Calculated properties

formula & space group & method & remark & calculated excess of the optical onset over the energy gap [eV] & direct absorption onset at α = 10 μm⁻¹ [eV] & direct absorption coefficient at 589 nm [per μm] & ideal solar cell efficiency for a 0.5 μm thick absorber with direct absorption only [%] \\
\hline
YbMgCdP$_{2}$ & P3m1 & r2SCAN shifted to the HSE06 gap & - & 0.22 & 1.52 & 21 & 26.3 \\
Sn$_{2}$VI$_{6}$ & C2/m & r2SCAN+U+rVV10 shifted to the HSE06 gap & - & 0.30 & 3.12 & 0.00 & 10.1 \\
BiBr$_{3}$ & C2/m & r2SCAN shifted to the HSE06 gap + spin-orbit coupling & - & 0.00 & 2.86 & 0.00 & 11.5 \\
Ba2VO4 & P21/c & r2SCAN+U shifted to the HSE06 gap & - & 0.09 & 5.89 & 0.00 & 7.0 \\
Na$_{2}$CuSiS$_{4}$ & I$\bar{4}$ & r2SCAN shifted to the HSE06 gap & - & 0.35 & 1.89 & 33 & 20.2 \\
MgCd$_{2}$ZnTe$_{4}$ & I$\bar{4}$ & r2SCAN+rVV10 shifted to the HSE06 gap & - & 0.03 & 3.25 & 0.00 & 18.4 \\
K$_{2}$Sm$_{2}$PaSe$_{6}$ & C2/m & r2SCAN+rVV10 shifted to the HSE06 gap & 4f levels left out & 0.05 & 4.27 & 1.4 & 16.0 \\
MgPt$_{3}$(SO$_{4}$)$_{6}$ & R3 & r2SCAN shifted to the HSE06 gap & - & 0.01 & 2.39 & 0.00 & 13.7 \\
RbPdRu2O8 & C2/m & r2SCAN shifted to the HSE06 gap & - & 0.05 & 1.19 & 50 & 31.4 \\
C$_{11}$H$_{15}$N$_{3}$O$_{3}$ & P2$_{1}$ & r2SCAN+rVV10 shifted to the HSE06 gap & - & 0.02 & 2.81 & 0.00 & 6.1 \\
TlTaS$_{3}$ & Pnma & r2SCAN shifted to the HSE06 gap & - & 0.21 & 1.79 & 21 & 26.5 \\
CdIn4I6 & P4/mnc & r2SCAN+rVV10 shifted to the HSE06 gap & - & 0.26 & 2.79 & 0.14 & 16.2 \\
Sm$_{3}$BiO$_{3}$ & C2/m & r2SCAN shifted to the HSE06 gap & 4f levels left out & 0.37 & 1.43 & 12 & 18.6 \\
Rb$_{3}$Er$_{3}$PaS$_{8}$ & R$\bar{3}$m & r2SCAN+rVV10 shifted to the HSE06 gap & 4f levels left out & 0.22 & 4.67 & 1.2 & 14.1 \\
CdFe$_{2}$I$_{2}$Br$_{6}$ & P$\bar{3}$ & r2SCAN+U+rVV10 shifted to the HSE06 gap & - & 0.02 & 2.12 & 7.4 & 22.2 \\
RbIBr & I4/mmm & r2SCAN+rVV10 shifted to the HSE06 gap & - & 0.15 & 3.01 & 0.00 & 5.0 \\
K$_{2}$AuU$_{2}$Se$_{6}$ & C2/m & r2SCAN+rVV10 shifted to the HSE06 gap & - & 0.07 & 0.92 & 10 & 26.5 \\
AgZnF$_{5}$ & P$\bar{1}$ & r2SCAN shifted to the HSE06 gap & - & 0.23 & 1.76 & 13 & 24.7 \\
K5LiAs2 & P63/mmc & r2SCAN+rVV10 shifted to the HSE06 gap & - & 0.35 & 2.15 & 9.6 & 20.7 \\
Ba$_{4}$CeS$_{6}$ & R$\bar{3}$c & r2SCAN+rVV10 shifted to the HSE06 gap & - & 0.28 & 2.87 & 0.00 & 7.2 \\
ZnNi$_{2}$O$_{4}$ & P1 & r2SCAN+U shifted to the HSE06 gap & - & 0.35 & 1.70 & 23 & 24.7 \\
Rb3Np2O5F2 & I4/mmm & r2SCAN shifted to the HSE06 gap & - & 0.10 & 2.79 & 0.00 & 8.0 \\
Ba$_{2}$Ta$_{3}$WO$_{12}$ & R$\bar{3}$m & r2SCAN+U shifted to the HSE06 gap & - & 0.44 & 4.08 & 0.53 & 11.3 \\
CsFeZrSe$_{3}$ & P2$_{1}$/m & r2SCAN+rVV10 shifted to the HSE06 gap & - & 0.01 & 2.04 & 13 & 28.3 \\